Crystal & System & Functional & Remark & ΔE‡ (forward) [eV] & Energy difference between final and initial states, E$_f$ − E$_i$ [eV] \\
\hline
regular N atom near the interface of nitrided SiO2 on the polar faces of 4H-SiC & 1.0 Å into the 4H-SiC from interface 2, the C face, (000-1), of 4H-SiC against nitrided SiO2, total charge +1, reaction: H in a bond of the channel → H on the interface's N & HISS & one path at one site in one model; the reactants have a lower arrangement; not checked against measurements & 0.51 & -0.45 \\